Q: What does r²SCAN give for CaAl2B2O7 [R32]?
A: The a is 4.810 Å, the length of lattice vector c is 23.60 Å, the crystallographic density Dx is 2.399 g/cm3 and the avg. NN distance rNN is 1.535 Å.

Task: estimate the r²SCAN result for Mg2SiS4 [Fd-3m].
Answer: a 10.17 Å, crystallographic density Dx 2.590 g/cm3, avg. NN distance rNN 2.276 Å and average distance from Mg to its 6 nearest neighbors 2.566 Å

Q: What does r²SCAN give for Al2PAs [P-4m2]?
A: The a is 3.942 Å, the length of lattice vector c is 11.14 Å, the crystallographic density Dx is 3.067 g/cm3, the avg. NN distance rNN is 2.406 Å, the shortest center-to-vertex distance in the Al coordination polyhedron is 2.385 Å and the maximum first-shell Al–neighbour separation r_max is 2.442 Å.

Q: What does r²SCAN give for Ta3AsP2 [P-6m2]?
A: The a is 3.345 Å, the length of lattice vector c is 10.09 Å, the crystallographic density Dx is 11.55 g/cm3 and the avg. NN distance rNN is 2.544 Å.

Q: What does r²SCAN give for CuPt-ordered Ga0.5Al0.5As?
A: The a is 4.012 Å, the length of lattice vector c is 19.65 Å, the crystallographic density Dx is 4.485 g/cm3, the avg. NN distance rNN is 2.455 Å, the shortest center-to-vertex distance in the As coordination polyhedron is 2.453 Å and the maximum first-shell As–neighbour separation r_max is 2.459 Å.

Task: estimate the r²SCAN result for ordered Ba0.5Ca0.5NiRuGe2 [C222].
Answer: a 5.762 Å, length of lattice vector b 11.32 Å, length of lattice vector c 5.779 Å, crystallographic density Dx 6.938 g/cm3 and avg. NN distance rNN 2.568 Å

Task: estimate the r2SCAN+rVV10 result for Sn2Sc2Te5 [P-3m1].
Answer: a 4.282 Å, length of lattice vector c 17.60 Å, crystallographic density Dx 5.735 g/cm3 and avg. NN distance rNN 2.996 Å

Q: What does r²SCAN give for ordered Mg0.2Cd0.8S0.4Se0.6 [Imm2] (biaxial ε∥ = -3%, (001) plane)?
A: The a is 4.112 Å, the length of lattice vector b is 4.120 Å, the length of lattice vector c is 31.11 Å, the crystallographic density Dx is 4.884 g/cm3, the avg. NN distance rNN is 2.555 Å and the shortest center-to-vertex distance in the Cd coordination polyhedron is 2.542 Å.

Task: estimate the HSE result for Bi2Ti4O11 (bismuth tetratitanate) [C2/m] (biaxial ε∥ = -2%, (001) plane).
Answer: a 14.42 Å, length of lattice vector b 3.685 Å, length of lattice vector c 10.16 Å, crystallographic density Dx 6.459 g/cm3, avg. NN distance rNN 1.925 Å and shortest center-to-vertex distance in the Bi coordination polyhedron 2.127 Å
Experimentally, unstrained Bi2Ti4O11 (C2/c) has a density of 6.1 g/cm³ (single crystal, pycnometric).

Q: What does r²SCAN give for wurtzite beryllium selenide?
A: The a is 3.643 Å, the length of lattice vector c is 6.010 Å, the crystallographic density Dx is 4.230 g/cm3, the avg. NN distance rNN is 2.236 Å and the average distance from Be to its 4 nearest neighbors is 2.239 Å.
In experiments on BeSe (sphalerite, F-43m), the density is 4.315 g/cm³.

Q: What does GGA-PBEsol give for Ca2Sb2O7 [C2/m]?
A: The a is 6.706 Å, the length of lattice vector b is 9.929 Å, the length of lattice vector c is 5.414 Å, the crystallographic density Dx is 4.087 g/cm3, the avg. NN distance rNN is 1.958 Å and the angle between the a and c axes of the conventional cell is 100.9 degrees.

Q: What does r²SCAN give for Ga2AlPAs2 [Cm]?
A: The a is 13.13 Å, the length of lattice vector b is 3.959 Å, the length of lattice vector c is 5.599 Å, the crystallographic density Dx is 4.380 g/cm3, the avg. NN distance rNN is 2.396 Å and the average distance from Ga to its 4 nearest neighbors is 2.424 Å.

Q: What does r²SCAN give for La2AsSe [P4/mmm]?
A: The a is 4.345 Å, the length of lattice vector c is 6.141 Å, the crystallographic density Dx is 6.183 g/cm3 and the avg. NN distance rNN is 3.070 Å.

Task: estimate the r²SCAN result for AlB4N5 [R3m].
Answer: a 2.672 Å, length of lattice vector c 32.86 Å, crystallographic density Dx 3.440 g/cm3, avg. NN distance rNN 1.569 Å, shortest center-to-vertex distance in the B coordination polyhedron 1.527 Å and maximum first-shell B–neighbour separation r_max 1.632 Å

Q: What does r²SCAN give for ordered AlP0.5As0.25Sb0.25 [Pmm2] (under an applied pressure of 1.5 GPa)?
A: The a is 4.001 Å, the length of lattice vector b is 8.014 Å, the length of lattice vector c is 5.654 Å, the crystallographic density Dx is 3.357 g/cm3, the avg. NN distance rNN is 2.421 Å and the shortest center-to-vertex distance in the As coordination polyhedron is 2.423 Å.

Q: What does r²SCAN give for Mg2Zn3Al [R-3m]?
A: The a is 5.208 Å, the length of lattice vector c is 12.77 Å, the crystallographic density Dx is 4.513 g/cm3 and the avg. NN distance rNN is 2.754 Å.

Q: What does r²SCAN give for VRuTaO6 [P42nm] (remark: doubtful)?
A: The a is 4.662 Å, the length of lattice vector c is 8.885 Å, the crystallographic density Dx is 7.378 g/cm3 and the avg. NN distance rNN is 1.943 Å.

Q: What does HSE give for Ba2CuNiO4 [C2/m] (-3% biaxial strain in the (001) plane)?
A: The a is 8.895 Å, the length of lattice vector b is 5.655 Å, the length of lattice vector c is 4.878 Å, the crystallographic density Dx is 6.238 g/cm3, the avg. NN distance rNN is 2.065 Å and the shortest center-to-vertex distance in the Cu coordination polyhedron is 1.944 Å.

Q: What does r²SCAN give for CaSnO3 [Pnma]?
A: The a is 5.684 Å, the length of lattice vector b is 7.894 Å, the length of lattice vector c is 5.513 Å, the crystallographic density Dx is 5.552 g/cm3 and the avg. NN distance rNN is 2.116 Å.
When CaSnO3 (Pnma) is measured, a = 3.93 Å (E2_1 (perovskite type), on the paper's own axes) and the density is 5.572 g/cm³ (perovskite type, X-ray cell volume).

Q: What does r²SCAN give for ZrTiN2O [C2/m]?
A: The a is 9.655 Å, the length of lattice vector b is 4.147 Å, the length of lattice vector c is 6.693 Å, the crystallographic density Dx is 4.993 g/cm3, the avg. NN distance rNN is 2.035 Å and the angle between the a and c axes of the conventional cell is 114.6 degrees.

Task: estimate the r²SCAN result for Au3Ag2 [I4/mmm].
Answer: a 2.880 Å, length of lattice vector c 20.97 Å, crystallographic density Dx 15.40 g/cm3 and avg. NN distance rNN 2.880 Å

Task: estimate the HSE06+D3 result for GaBrI2 [P-1].
Answer: a 7.212 Å, length of lattice vector b 7.669 Å, length of lattice vector c 7.813 Å, crystallographic density Dx 3.922 g/cm3, avg. NN distance rNN 2.429 Å and shortest center-to-vertex distance in the Br coordination polyhedron 2.288 Å

Task: estimate the r²SCAN result for TaTi2SiC4 [P3m1] (-1.6% uniaxial deformation along [0001]).
Answer: a 3.300 Å, length of lattice vector c 10.70 Å, crystallographic density Dx 5.803 g/cm3, avg. NN distance rNN 1.975 Å, shortest center-to-vertex distance in the Si coordination polyhedron 1.868 Å and maximum first-shell Si–neighbour separation r_max 1.998 Å

Task: estimate the r²SCAN result for CaAg2Ge2 [Fmmm].
Answer: a 6.103 Å, length of lattice vector b 6.110 Å, length of lattice vector c 10.92 Å, crystallographic density Dx 6.543 g/cm3, avg. NN distance rNN 2.673 Å and average distance from Ag to its 4 nearest neighbors 2.647 Å